Within DFT-LDA, a (100)-oriented surface of ordered Zr0.75Ti0.25N (space group #139) (t_film = 11.2 Å) is found to have a density of electronic states g(E) within roughly 0.2 eV on either side of the Fermi level of 0.390 states/eV per atom. A (100)-oriented surface of Ta6CrRu (space group #139) (t_film = 11.2 Å) was studied in DFT (r2SCAN), where its density of electronic states g(E) within roughly 0.2 eV on either side of the Fermi level equals 0.891 states/eV per atom.